Simulation summary

1. ordered MgSn₀.₅Ge₀.₅N₂ in Pmn2₁, Pb-for-Sn substitution, 1 in every 4 substituted: DFT (r2SCAN) energy of substitution 1.9 eV
2. Bi₂BrEuO₄ in P4/mmm, Y-for-Eu substitution, 1 in every 4 substituted: SevenNet-0 (machine-learned potential) energy of substitution -2.1 eV
3. GaLa₅Ru₂ in Fmmm, Ca-for-La substitution (site 1 of 3), 1 in every 20 substituted: rev-vdW-DF2 (remark: doubtful: it includes the strain energy of another functional's geometry) energy of substitution 0.2 eV
4. CTi₂ in R3̄m, P-for-C substitution, 1 in every 12 substituted: hybrid DFT (HSE06) (remark: doubtful: it includes the strain energy of another functional's geometry) energy of substitution 0.8 eV
5. A15 PdV₃ in Pm3̄n, Ru-for-vanadium substitution, 1 in every 24 substituted: r²SCAN+rVV10 energy of substitution -0.2 eV
6. IrLa₆Te₂ in P31m, Se-for-Te substitution, 1 in every 6 substituted: r²SCAN+SOC (remark: doubtful: it includes the strain energy of another functional's geometry) energy of substitution -0.3 eV
7. epsilon-FeSi-type NiSi, In-for-Ni substitution, 1 in every 16 substituted: DFT (LDA) (remark: doubtful: it includes the strain energy of another functional's geometry) energy of substitution 4.6 eV
8. Nb₆Ru₇Ta in P1̄, W-for-Nb substitution (8-fold site), 1 in every 12 substituted: BEEF-vdW (remark: doubtful: it includes the strain energy of another functional's geometry) energy of substitution 1.1 eV
9. CuCrO2 in Cmcm, Cd substituting for Cu, 1 in 8: WC (remark: doubtful: it includes the strain energy of another functional's geometry) energy of substitution 0.8 eV
10. Au₄Ge₃MgSr₂ in C222, In-for-Ge substitution (4-fold site), 1 in every 9 substituted: MACE-MPA-0 (machine-learned potential) energy of substitution -0.1 eV
11. MoNb₂Se₂Te₄ in P3m1, S-for-Se substitution (site 1 of 2), 1 in every 8 substituted: hybrid DFT (HSE06) (remark: doubtful: it includes the strain energy of another functional's geometry) energy of substitution -0.1 eV
12. Hf₂Si₂TaZr in Fmm2, W-for-Hf substitution, 1 in every 12 substituted: DFT-PBEsol energy of substitution 1.1 eV
13. CuAu-ordered CuInS2 in P-4m2, Ir substituting for In, 1 in 8: N12 (remark: doubtful: it includes the strain energy of another functional's geometry) energy of substitution 2.8 eV
14. O₇PbZr₃ in P2₁/m, F-for-O substitution (site 6 of 7), 1 in every 28 substituted: DFT (LDA) (remark: doubtful: it includes the strain energy of another functional's geometry) energy of substitution 1.9 eV
15. Co₉MoTaW in R3m, Nb-for-Ta substitution, 1 in every 4 substituted: r²SCAN+SOC (remark: doubtful: it includes the strain energy of another functional's geometry) energy of substitution 0.3 eV
16. BaPd6Si4 in P-6m2, In substituting for Si (8-fold site), 1 in 12: optB88-vdW (remark: doubtful: it includes the strain energy of another functional's geometry) energy of substitution 0.2 eV
17. IrSc₆Te₂ in P31m, Se-for-Te substitution, 1 in every 12 substituted: r²SCAN+SOC (remark: doubtful: it includes the strain energy of another functional's geometry) energy of substitution -0.7 eV
18. Zr5In2Sn in I4/mcm, Ge substituting for In, 1 in 8: DFT-PBEsol energy of substitution -1.6 eV
19. sodalite-type Al₆O₁₂SSr₄, Ge-for-Al substitution, 1 in every 12 substituted: MACE-MPA-0+D3(BJ) (machine-learned potential) energy of substitution 4.2 eV
20. Ni₄Ti₃ in R3̄, Rh-for-Ti substitution, 1 in every 12 substituted: PET-OMat-S (machine-learned potential) energy of substitution 0.3 eV
21. Co₂Si₂Zr in I4/mmm, Sr-for-Zr substitution, 1 in every 5 substituted: DFT (LDA) (remark: doubtful: it includes the strain energy of another functional's geometry) energy of substitution 2.1 eV
22. monoclinic O₃W in P2₁/c, Se-for-W substitution (site 2 of 2), 1 in every 8 substituted: r²SCAN+rVV10 energy of substitution 8.9 eV
23. Ti5Ge2Bi in Fmmm, Zn substituting for Ge, 1 in 8: MACE-MPA-0 (machine-learned potential) energy of substitution 1.4 eV
24. ordered Mg₀.₅Hg₀.₅Se in P1, Li-for-Hg substitution (site 1 of 2), 1 in every 8 substituted: DFT-PBEsol energy of substitution -0.7 eV